alpha-germanium, substitutional indium dopant next to interstitial hydrogen, at the measured lattice, charge 0, Cs symmetry, atom: the defect's H, with 1 Ge and 1 In as neighbours | r2SCAN (remark: the cell may be too small) | angle at the hydrogen atom between its bonds to Ge and In: 144 deg